The point defect Mn_Ta in Co4MoTa (space group F-43m) (1 out of 4) was studied in PBEsol, where its cell length a equals 6.545 Å, its mean distance between the dopant and its 16 nearest neighbours equals 2.696 Å and its volume change per atom equals -1.617 %. The point defect Al_Ga (4-fold site) in SnGa4O8 (space group C2/m) (1 out of 8) was studied in PBEsol, where its cell length a equals 12.11 Å, its lattice parameter b equals 3.095 Å, its cell parameter along the c axis equals 9.577 Å, its mean distance between the dopant and its 4 nearest neighbours equals 1.784 Å and its volume change per atom equals -0.889 %.